Simulation summary

- rutile SnO₂, F–In complex (F_O–In_Sn), charge +1, spin 1/2, about Cs symmetry, nucleus: Sn with 6 O at 2.00 to 2.17 Å, 2.17 Å from the atom with the most spin: PBEsol on HSE06 geometries (remark: the isotropic part lacks core polarization) ¹¹⁹Sn isotropic hyperfine parameter 122 MHz, anisotropic ¹¹⁹Sn hyperfine coupling constant b (A∥ = a + 2b) 2.64 MHz